Simulation summary

We ran DFT (r2SCAN) on KTh2Te3 (P-3m1) and found that its calculated density is 6.96 g cm⁻³, its crystal binding energy relative to isolated atoms is 4.63 eV atom⁻¹ and its total DOS at the Fermi energy is 0.458 per eV per atom. We ran r2SCAN+rVV10 on the (010) facet of BiMnO<sub>5</sub> (C2/c) and found that its ionization potential (semilocal DFT) is 7.12 eV and its electron affinity χ from a semilocal functional is 6.31 eV. We ran DFT (r2SCAN) on Ta<sub>3</sub>VO (Cm) and found that its E<sub>form</sub> is -0.8 eV atom⁻¹. When Sc<sub>2</sub>Hf<sub>2</sub>GeSe<sub>8</sub> (C2/m) is calculated with DFT (r2SCAN), the calculated density is 5.77 g cm⁻³, the decomposition energy ΔE<sub>d</sub> (compound minus competing phases) is 38 meV/atom and the crystal binding energy relative to isolated atoms is 4.93 eV atom⁻¹.